First-principles data

- orthorhombic Na3TlPd10Se12 in Amm2, orthorhombic: HSE06 magnetic moment 0.00 Bohr magnetons per atom
- tetragonal tungsten(IV) oxide in I4/m, tetragonal: HSE06 (remark: without spin-orbit coupling) calculated band gap E_g 0.00 eV
- FeNi in I41/amd, (213) surface: r2SCAN work function Φ 4.42 eV
- CaFe2O4-type BaDy2O4: r2SCAN elastic shear modulus 64 GPa, elastic modulus (E) 165 GPa
- orthorhombic Sn3Te2Se in Pnma, orthorhombic: r2SCAN+rVV10 r2SCAN phonon thermal conductivity in the a direction at 300 K from Boltzmann transport theory 0.58 W/mK, b-axis lattice thermal conductivity at 300 K from the Boltzmann transport equation with r2SCAN 1.45 W/mK, lattice thermal conductivity along the c axis at 300 K (BTE, r2SCAN) 0.89 W/mK, thermal-conductivity-weighted median phonon mean free path at 300 K from r2SCAN BTE calculations 13.9 nm, direction-averaged phonon thermal conductivity of the isotopically pure crystal at 300 K from the Boltzmann transport equation with r2SCAN 0.99 W/mK, r2SCAN BTE 4ph share of heat-carrying phonon scattering at T = 300 K 15.9 %
- rhombohedral Ag2TiMoO6 in R3, rhombohedral: r2SCAN+U formation energy from the elements -1.77 eV atom⁻¹
- hexagonal molybdenum dinitride in P-6m2, hexagonal: HSE06 calculated band gap E_g 1.29 eV
- monoclinic MgAl2Si6 in Pm, monoclinic: r2SCAN magnetic moment 0.00 Bohr magnetons per atom
- orthorhombic NaLaHg2Ti4O12 in Imm2, orthorhombic: r2SCANh static k value 174.1
- hexagonal NiHf3Se6 in P6_3cm, hexagonal: r2SCAN+rVV10 average volume per atom 22.3 Å³/atom
- rhombohedral ordered Cd0.8Zn0.2O in R3m, rhombohedral: HSE06 magnetic moment 0.00 Bohr magnetons per atom
- tetragonal ScPd5As in P4/mmm, tetragonal, (112) facet: r2SCAN work function Φ 4.66 eV